crystal; space group; system; functional; remark; valence band maximum below the vacuum level [eV]
GeBi2Te4; R3m; sheet, 1 layer; HSE06; doubtful: the step to a band edge, which was taken from another method's bands, may not hold here; 5.49